Pd<sub>5</sub>PbBi (space group P4/mmm, No. 123) / r2SCAN / volume: 18.6 Å³/atom
Hf<sub>3</sub>Zr<sub>3</sub>TiN<sub>7</sub> (space group I4mm, No. 107) / LDA / density of states within about 0.4 eV of the Fermi level: 0.340 states/eV per atom
Hf2PdGe2 (space group P4/mbm) / HSE06 / density of states within about 0.4 eV of the Fermi level: 0.285 states/eV per atom
CaTiF<sub>5</sub> (space group C2/c, No. 15) / PBEsol / largest spin moment on one atom: 0.730 μB